When Al$_4$As$_6$In$_4$NP (I-42m, tetragonal) is calculated with PET-OMat-S+D3(BJ) (machine-learned potential), the bulk modulus B$_0$ is 70 GPa.

We ran DFT-HSE06 on a neutral Si vacancy in LiTiIrSi (F-43m) (64-atom cell, from the pure elements) (remark: doubtful: it includes the strain energy of another functional's geometry) and found that its energy of formation is 5.4 eV.